Calculated properties

According to DFT-LDA, tetragonal ScAu2Sn (P4/mmm) has a lowest zone-center optical phonon frequency (negative if imaginary) of 62.02 cm⁻¹. At the r2SCAN+D3(BJ) level, orthorhombic Lu4S3O4 (Amm2) shows a directional harmonic mean hole mass ⟨1/mh*⟩⁻¹ of 0.778 m₀. At the DFT (PBEsol) level, tetragonal La2NiP2 (I4/mmm) shows a lowest zone-center optical phonon frequency (negative if imaginary) of 56.66 cm⁻¹. At the HSE06 hybrid DFT level, monoclinic Al2In2PAsSb2 (Cm) (uniaxially strained by -0.5% along [100]) shows a longest In–neighbour distance in the first coordination sphere of 2.807 angstrom and a ⟨ε⊥⟩ of 0.117 %. At the HISS level, Ga3Al2N4P (Cm) (+1% biaxial strain in the (010) plane) shows a theoretical bandgap of 1.75 eV. According to DFT (PBEsol), cubic RhNi3Al4 (Im-3m) has a lowest zone-center optical phonon frequency (negative if imaginary) of 112.2 cm⁻¹, an EPC constant λ of 0.389 and a mean free path le of conduction electrons at 300 K of 9.061 nm. According to rVV10, ScSb3Se4S2 (Pm) has a me* of 0.31 m₀. At the r2SCAN meta-GGA level, tetragonal MgZnSi2P4 (I-4) shows a theoretical bandgap of 1.60 eV. According to PET-MAD-S 1.6 (machine-learned potential), tetragonal LiAgGa2S4 (I-4) has a cell volume per atom of 20.8 Å^3/atom. At the DFT (PBEsol) level, rhombohedral CsNa2RhCl6 (R-3) (at 2 gigapascals) shows a lowest zone-center optical phonon frequency (negative if imaginary) of 50.87 cm⁻¹, an average ε∞ of 3.060, a long-wavelength index of refraction (isotropic average) of 1.749 and an optical birefringence (extraordinary minus ordinary) of -0.066. According to r2SCAN meta-GGA, orthorhombic V2CuS4 (Imm2) has a longest S–neighbour distance in the first coordination sphere of 2.350 angstrom. At the r2SCAN meta-GGA level, tetragonal Fe3CoPd2 (P4/mmm) shows a lowest zone-center optical phonon frequency (negative if imaginary) of 85.80 cm⁻¹. At the r2SCAN meta-GGA level, tetragonal HfTi2Ag3 (P4/mmm) (remark: without LO-TO splitting) shows an ω_max(Γ) of 206 cm⁻¹. At the EAM (force field) level, rhombohedral TaPt (R-3m) shows a cell volume per atom of 16.4 Å^3/atom. According to r2SCAN meta-GGA, tetragonal Hf2Au3Ag (P4mm) has a density of states within about 0.2 eV of the Fermi energy of 0.489 states/eV per atom, a single-crystal elastic constant C11 of 167.7 GPa, a single-crystal elastic constant C12 of 169.8 GPa, a single-crystal elastic constant C13 of 119.7 GPa, a single-crystal elastic constant C33 of 279.2 GPa and a single-crystal elastic constant C44 of 57.80 GPa. According to r2SCAN meta-GGA, Zr3SiSe (Cmcm) (+0.8% biaxial strain in the (001) plane) has a longest Zr–neighbour distance in the first coordination sphere of 2.813 angstrom and a lattice strain Δd/d0 of the (001) planes of -0.688 %.